Simulation summary

Within DD-r²SCAN, the $\mathrm{Bi_{Hf}}$ defect in monoclinic hafnium dioxide [P2$_{1}$/c, #14] (spin magnetic moments of 1 and 0 μB in charge states 0 and -1, respectively) (remark: one charge is never the lowest (negative U); such values missed their lab check) is found to have an emission width at 0 K (electron capture at charge 0) of 0.60 eV.